Compound & Case & Theory & Remark & ¹⁷O quadrupole coupling constant (C_Q) [MHz] \\
\hline
amorphous InGaZnO4 (cooled at 270 K/ps) & O atom (bonded to 2 Ga and 1 Zn; 2.99 Å from the defect) at an O vacancy (charge 0; the missing O was bonded to 1 In, 2 Ga and 1 Zn; nearest metals Ga at 1.5 Å, Zn at 1.7 Å, Ga at 2.4 Å, In at 2.5 Å and In at 3.5 Å) & HSE06 on r²SCAN geometries & such values missed their lab check; a learned potential made the glass; the sign means little, as η is near 1 & 5.52 \\